Calculated properties

Sc2AgGa [Fm-3m], (331)-oriented surface
functional: DFT-r2SCAN
surface energy: 1.41 J/m2